First-principles data

Crystal  Space group  Functional  Calculated band-gap energy [eV]
trigonal rubidium cadmium manganese chloride Rb3Cd2MnCl9  P-3m1  hybrid DFT (HSE06)  3.1
KNaNbOF5  Pna21  DFT (r2SCAN)  5.2
CaYAu2  P4/mmm  DFT (r2SCAN)  0.0
Sc6IrCu2  Immm  DFT (r2SCAN)  0.0